{"compound": "δ-Ni2Al3(0001)", "system": "9.8 Å thick film", "method": "MEAM (force field)", "E_surf [J m-2]": 1.17}
{"compound": "SnGe2Sb6Se6Te6", "system": "two-dimensional crystal", "method": "GGA-PBE", "remark": "doubtful: the cell and its end members may not have kept one structure", "mixing enthalpy ΔH_mix with respect to GeSb2Se2Te2 and SnSb2Se2Te2 in the same 2D structure [meV atom⁻¹]": -1.597}
{"compound": "LiPd2Tl", "space_group": "I4/mmm", "method": "GGA-PBE", "density of states within about 0.4 eV of the Fermi energy [states/eV per atom]": 0.281}
{"compound": "fluorite CdF2", "space_group": "Fm-3m", "system": "(111) surface, 15.6 Å film", "method": "r²SCAN", "average nearest-neighbor distance ⟨d_NN⟩ [angstrom]": 2.341, "minimum atomic pair distance r_min [angstrom]": 2.340}
{"compound": "ZrTi3S6O2", "space_group": "Amm2, #38", "method": "MACE-MPA-0+D3(BJ) (machine-learned potential)", "remark": "doubtful: the cell and its end members may not have kept one structure", "E_mix (ref. ZrTi3O8 and ZrTi3S8, both Cmmm) [meV atom⁻¹]": 62.25}
{"compound": "antimony trisulfide", "space_group": "Pnma, #62", "system": "two-dimensional crystal, number of layers: 1", "method": "r²SCAN", "EA [eV]": 4.14}
{"compound": "Sc3BiO4Se2", "space_group": "Amm2, #38", "method": "GGA-PBEsol", "average nearest-neighbor distance around Sc (CN = 4) [angstrom]": 2.067}
{"compound": "InAlAs2", "space_group": "P1", "system": "neutral As vacancy (site 1 of 6), 24-atom cell", "method": "HSE", "remark": "doubtful", "total magnetic moment per cell [μ_B]": 0.500, "maximum spin magnetic moment on a single atom [μ_B]": 0.049}
{"compound": "Li4Cd2PbSn", "space_group": "R-3m, #166", "system": "neutral tin vacancy, 32-atom simulation cell", "method": "GGA-PBE", "mean outward relaxation of the nearest neighbours around the defect [angstrom]": -0.057, "maximum host-atom displacement [angstrom]": 0.090}
{"compound": "Co2PdNi3", "space_group": "P3m1, #156", "system": "zinc substituting for nickel (site 1 of 3), 16.7% Zn-doped, under -3% (0001) epitaxial strain", "method": "GGA-PBEsol", "density of states within about 0.4 eV of the Fermi energy [states/eV per atom]": 1.125, "DOS spin polarization near E_F [%]": -59.36, "total magnetic moment per cell [μ_B]": 9.734, "maximum spin magnetic moment on a single atom [μ_B]": 1.723}
{"compound": "LaBC", "space_group": "I4mm, #107", "method": "r²SCAN", "a-axis length [angstrom]": 4.066, "c-axis lattice parameter [angstrom]": 6.901}
{"compound": "fluorite-type nickel disilicide(111)", "system": "6.2 Å thick film", "method": "GGA-PBE", "density of states within about 0.2 eV of the Fermi energy [states/eV per atom]": 0.427}